r2SCAN+rVV10 gives SiH2(NMe2)2 adsorbed on fluorinated monoclinic HfO2(-111), with 18.3 F per nm² (associative (non-dissociative) adsorption at 0.76 nm⁻²) (remark: the surface is metastable, as it has a lower form; a bond of the surface opens) an energy cost of deforming the surface to its adsorbed geometry of 1.43 eV, an adsorbate contribution to the deformation energy of 0.50 eV, an adsorbate-slab interaction energy, excluding deformation energies of -3.25 eV and an E_ads,nl (nonlocal dispersion part of the adsorption energy) of -0.37 eV.

r2SCAN+rVV10 predicts that MoF6 on the hydroxylated (0001) surface of hexagonal La2O3 carrying 10.0 OH groups per nm² (associative (non-dissociative) adsorption at 0.83 nm⁻²) (remark: one of several forms of this termination; the surface is metastable, as it has a lower form; a bond of the surface opens) has an energy cost of deforming the surface to its adsorbed geometry of 3.07 eV, an adsorbate contribution to the deformation energy of 3.79 eV, an adsorbate-slab interaction energy, excluding deformation energies of -10.45 eV and an E_ads,nl (nonlocal dispersion part of the adsorption energy) of -0.44 eV.